DFT results

At the the study of a defect (r²SCAN, against HSE06's band edges) level, Cu on In's site in InAl3P4 (space group P-43m) shows a defect's formation energy in mid-gap, under the growth that favours it of 1.51 eV.
At the the study of a defect (r²SCAN, against HSE06's band edges) level, interstitial Cu in Sr3Ga3Ge2SbO14 (space group P321) shows a defect's formation energy in mid-gap, under the growth that favours it of 1.63 eV and a mid-gap cost of interstitial Cu from its element of 1.63 eV.
According to the study of a defect (r²SCAN, against HSE06's band edges), O_i in N3TaZn2 (space group No. 36) has a defect's formation energy in mid-gap, under the growth that favours it of 3.66 eV and an interstitial's formation energy in mid-gap, from its element of 0.15 eV.
According to the study of a defect (r²SCAN+rVV10, against HSE06's band edges), In_i in As2CuIn3Se2 (space group No. 115) has a defect's formation energy in mid-gap, under the growth that favours it of 1.99 eV and an interstitial's formation energy in mid-gap, from its element of 1.52 eV.
According to the study of a defect (r²SCAN, against HSE06's band edges), interstitial Se in pyrochlore La2Hf2O7 (space group Fd-3m) has a defect's formation energy in mid-gap, under the growth that favours it of 4.88 eV and an interstitial's formation energy in mid-gap, from its element of 4.88 eV.
According to the study of a defect (r²SCAN, against HSE06's band edges), Si_P in GeMg2P4Sn (space group No. 82) has a defect's formation energy in mid-gap, under the growth that favours it of 2.25 eV.
At the the study of a defect (r²SCAN, against HSE06's band edges) level, F_i in baddeleyite-type NOTa shows a defect's formation energy in mid-gap, under the growth that favours it of 3.60 eV and an interstitial's formation energy in mid-gap, from its element of -0.26 eV.
At the the study of a defect (r²SCAN, against HSE06's band edges) level, Cu_i in GeO3Zn ilmenite shows a defect's formation energy in mid-gap, under the growth that favours it of 1.83 eV and a mid-gap cost of interstitial Cu from its element of 1.83 eV.
According to the study of a defect (r²SCAN+rVV10, against HSE06's band edges), Zn_i in AgAlMg2Te4 (space group No. 121) has a defect's formation energy in mid-gap, under the growth that favours it of 2.44 eV and an interstitial's formation energy in mid-gap, from its element of 1.76 eV.
According to the study of a defect (r²SCAN, against HSE06's band edges, with one trapped carrier's self-interaction removed), Ti_Zr in MgO3Zr (space group No. 161) has a defect's formation energy in mid-gap, under the growth that favours it of 0.29 eV.
According to the study of a defect (r²SCAN, against HSE06's band edges, with one trapped carrier's self-interaction removed), Li_i in moganite (O2Si) has a defect's formation energy in mid-gap, under the growth that favours it of -0.46 eV and an interstitial's formation energy in mid-gap, from its element of -1.88 eV.
At the the study of a defect (r²SCAN, against HSE06's band edges) level, Ga on Sn's site in La3SnO6 (space group R-3) shows a defect's formation energy in mid-gap, under the growth that favours it of 0.19 eV.
According to the study of a defect (r²SCAN, against HSE06's band edges), Mo on Ta's site in Zn4Ta2O9 (space group P-3c1) has a defect's formation energy in mid-gap, under the growth that favours it of -0.27 eV.
At the the study of a defect (r²SCAN, against HSE06's band edges) level, Sc_i in BiO3Y (space group No. 161) shows a defect's formation energy in mid-gap, under the growth that favours it of 3.79 eV and an interstitial's formation energy in mid-gap, from its element of -2.59 eV.
According to the study of a defect (r²SCAN, against HSE06's band edges, with one trapped carrier's self-interaction removed), Ca on Ga's site in GaAl7N8 (space group Cm) has a defect's formation energy in mid-gap, under the growth that favours it of 2.45 eV.
At the the study of a defect (r²SCAN, against HSE06's band edges, with one trapped carrier's self-interaction removed) level, Ag_Zn in GaPSZn (space group No. 160) shows a defect's formation energy in mid-gap, under the growth that favours it of 0.08 eV.
According to the study of a defect (r²SCAN, against HSE06's band edges, with one trapped carrier's self-interaction removed), Ca_Ga in CdCuGaS3 (space group No. 8) has a defect's formation energy in mid-gap, under the growth that favours it of 1.17 eV and a defect's formation energy in mid-gap on its cheapest site, under the growth that favours it of 1.17 eV.
According to the study of a defect (r²SCAN+rVV10, against HSE06's band edges), Li on Zn's site in CdZnTe2 (space group I-42d) has a defect's formation energy in mid-gap, under the growth that favours it of 0.03 eV.
According to the study of a defect (r²SCAN, against HSE06's band edges, with one trapped carrier's self-interaction removed), Ga on Al's site in GaAl3O6 (space group P-1) has a defect's formation energy in mid-gap, under the growth that favours it of 0.06 eV.
According to the study of a defect (r²SCAN, against HSE06's band edges), interstitial Cl in Y2HfO5 (space group Cmcm) has a defect's formation energy in mid-gap, under the growth that favours it of 0.52 eV and an interstitial's formation energy in mid-gap, from its element of -0.68 eV.
According to the study of a defect (r²SCAN+rVV10, against HSE06's band edges), Pd_In in CuAu-I ordered In0.5Ga0.5As has a defect's formation energy in mid-gap, under the growth that favours it of 1.84 eV.
At the the study of a defect (r²SCAN, against HSE06's band edges, with one trapped carrier's self-interaction removed) level, Sb on Se's site in Zn3BeSe4 (space group P-43m) shows a defect's formation energy in mid-gap, under the growth that favours it of 1.06 eV.
At the the study of a defect (r²SCAN, against HSE06's band edges, with one trapped carrier's self-interaction removed) level, Li_i in Al4GeO8 (space group No. 12) shows a defect's formation energy in mid-gap, under the growth that favours it of 0.49 eV and an interstitial's formation energy in mid-gap, from its element of -2.05 eV.
At the the study of a defect (r²SCAN+rVV10, against HSE06's band edges) level, Ni_In in ordered InSb0.75As0.25 (space group No. 215) shows a defect's formation energy in mid-gap, under the growth that favours it of 1.88 eV.